tetragonal (P42/nmc) Hf0.5Zr0.5O2:Sc with Sc at a cation-site fraction of 6.25% and compensating V_O at an O-site fraction of 1.56%, clamped to the polar phase's (111) plane at -3% biaxial strain, in its own lowest orientation, one quasi-random Hf15Zr15Sc2O63 cell by HSE06 on r2SCAN+rVV10 geometries (remark: not checked against measurements; the tetragonal cell is distorted, and is tetragonal only on average) => calculated band-gap energy (counting any defect levels) 5.13 eV